HSE06 on r²SCAN geometries run on amorphous In-Ga-Zn oxide (In:Ga:Zn = 1:3:2), O atom (bonded to 3 Ga; 3.89 Å from the defect) at interstitial H (charge -1; as H on metal; nearest metals Zn at 1.7 Å, Zn at 1.7 Å, Ga at 2.8 Å, Ga at 3.0 Å and Ga at 3.4 Å) (remark: such values missed their lab check; a learned potential made the glass; usually not the lowest form at this charge) finished: oxygen-17 quadrupolar coupling C_Q = 5.81 MHz
HSE06 on r²SCAN geometries run on a-In–Ga–Zn–O with cation ratio In:Ga:Zn = 1:2:1, O atom (bonded to 3 In and 1 Ga; 3.40 Å from the defect) at interstitial H (charge -1; as a hydroxyl; nearest metals Ga at 2.5 Å, Ga at 2.6 Å, Ga at 2.9 Å, Ga at 3.0 Å and Zn at 3.2 Å) (remark: such values missed their lab check; a learned potential made the glass; metals trap two of the electrons, and in HSE06 such forms are almost never as stable as charge +1) finished: oxygen-17 quadrupolar coupling C_Q = -2.70 MHz
r²SCAN run on low-density amorphous InGaZnO₄ (4.75 g/cm³), O atom (bonded to 1 In, 1 Ga and 1 Zn; 3.19 Å from the defect) at an O vacancy holding one H (charge +1; as H on metal; the missing O was bonded to 1 Ga and 3 Zn; nearest metals Ga at 1.7 Å, Zn at 2.0 Å, Zn at 2.3 Å, Zn at 2.6 Å and Ga at 3.8 Å) (remark: such values missed their lab check; a learned potential made the glass) finished: oxygen-17 quadrupolar coupling C_Q = 5.79 MHz, quadrupolar asymmetry parameter ηQ = 0.05
LAK on r²SCAN geometries run on a-In–Ga–Zn–O with cation ratio In:Ga:Zn = 2:1:3, O atom (bonded to 2 Ga and 2 Zn; to 1 Ga and 2 Zn without the defect; 2.65 Å from the defect) at interstitial H (charge -1; as H on metal; nearest metals Ga at 1.6 Å, Ga at 2.0 Å, Zn at 2.6 Å, Zn at 3.1 Å and In at 3.3 Å) (remark: such values missed their lab check; a learned potential made the glass; usually not the lowest form at this charge) finished: oxygen-17 quadrupolar coupling C_Q = 3.31 MHz
r²SCAN run on non-crystalline In-Ga oxide of metal composition In:Ga = 1:1, O atom (bonded to 1 In and 2 Ga at 1.84 to 2.23 Å), melt-quench model no. 3, without defects (remark: such values missed their lab check; a learned potential made the glass) finished: oxygen-17 quadrupolar coupling C_Q = 5.35 MHz, quadrupolar asymmetry parameter ηQ = 0.32
r²SCAN run on a-In–Ga–Zn–O with cation ratio In:Ga:Zn = 4:2:3, O atom (bonded to 2 In and 1 Ga; to 1 In and 2 Ga without the defect; 3.43 Å from the defect) at interstitial H (charge +1; as a hydroxyl; nearest metals In at 2.7 Å, Ga at 2.7 Å, In at 2.8 Å, In at 2.8 Å and Ga at 3.2 Å) (remark: such values missed their lab check; a learned potential made the glass; the sign means little, as η is near 1) finished: oxygen-17 quadrupolar coupling C_Q = -2.35 MHz, quadrupolar asymmetry parameter ηQ = 0.91
HSE06 on r²SCAN geometries run on amorphous In-Ga-Zn oxide (In:Ga:Zn = 3:1:2), O atom (bonded to 2 In and 1 Zn; 3.91 Å from the defect) at interstitial H (charge +1; as a hydroxyl; nearest metals In at 2.6 Å, In at 2.6 Å, In at 2.7 Å, Ga at 2.8 Å and Ga at 2.9 Å) (remark: such values missed their lab check; a learned potential made the glass; the sign means little, as η is near 1) finished: oxygen-17 quadrupolar coupling C_Q = -4.95 MHz
HSE06 on r²SCAN geometries run on a-In–Ga–Zn–O with cation ratio In:Ga:Zn = 3:1:1, O atom (bonded to 3 Ga; 2.86 Å from the defect) at an O vacancy holding one H (charge -1; as H on metal; the missing O was bonded to 2 In and 2 Zn; nearest metals Zn at 2.0 Å, In at 2.3 Å, In at 2.4 Å, Ga at 2.5 Å and Zn at 2.6 Å) (remark: such values missed their lab check; a learned potential made the glass; it may ionize in a larger cell; metals trap two of the electrons, and in HSE06 such forms are almost never as stable as charge +1) finished: oxygen-17 quadrupolar coupling C_Q = 5.70 MHz
r²SCAN run on amorphous In-Zn oxide (In:Zn = 1:3), O atom (bonded to 3 In and 1 Zn; 3.04 Å from the defect) at an O vacancy holding one H (charge +1; as H on metal; the missing O was bonded to 1 In and 3 Zn; nearest metals Zn at 1.9 Å, Zn at 2.0 Å, In at 2.3 Å, Zn at 2.4 Å and Zn at 3.1 Å) (remark: such values missed their lab check; a learned potential made the glass) finished: oxygen-17 quadrupolar coupling C_Q = -2.21 MHz, quadrupolar asymmetry parameter ηQ = 0.67
r²SCAN run on a-In–Ga–Zn–O with cation ratio In:Ga:Zn = 2:1:2, O atom (bonded to 1 In, 1 Ga and 2 Zn; to 1 Ga and 2 Zn without the defect; 2.54 Å from the defect) at interstitial H (charge -1; as H on metal; nearest metals Zn at 1.6 Å, Zn at 1.7 Å, Ga at 2.8 Å, Zn at 3.3 Å and Ga at 3.3 Å) (remark: such values missed their lab check; a learned potential made the glass; usually not the lowest form at this charge) finished: oxygen-17 quadrupolar coupling C_Q = -3.13 MHz, quadrupolar asymmetry parameter ηQ = 0.82
HSE06 on r²SCAN geometries run on a-In–Ga–Zn–O with cation ratio In:Ga:Zn = 10:1:1, O atom (bonded to 4 In; 3.02 Å from the defect) (the higher in coupling of 2 such) at an O vacancy (charge +2; the missing O was bonded to 4 In; nearest metals In at 2.1 Å, In at 2.3 Å, In at 2.7 Å, In at 2.9 Å and In at 3.2 Å) (remark: such values missed their lab check; a learned potential made the glass) finished: oxygen-17 quadrupolar coupling C_Q = 3.54 MHz
LAK on r²SCAN geometries run on non-crystalline In-Zn oxide of metal composition In:Zn = 1:1, O atom (bonded to 3 In and 1 Zn; 3.67 Å from the defect) at an O vacancy (charge +2; the missing O was bonded to 4 In; nearest metals In at 2.1 Å, In at 2.3 Å, In at 2.6 Å, In at 2.7 Å and Zn at 3.0 Å) (remark: such values missed their lab check; a learned potential made the glass; includes a lasting rearrangement of the glass) finished: oxygen-17 quadrupolar coupling C_Q = 2.41 MHz